First-principles data

PBE run on BiSbSeTe₂ in R3m, No. 160 finished: computed gap between the highest occupied and lowest unoccupied levels = 0.130 eV
rev-vdW-DF2 run on WMoS₃Te in P3m1, No. 156, P atom occupying a S lattice site (PS) (site 1 of 3), 1 in 12 finished: computed gap between the highest occupied and lowest unoccupied levels = 0.000 eV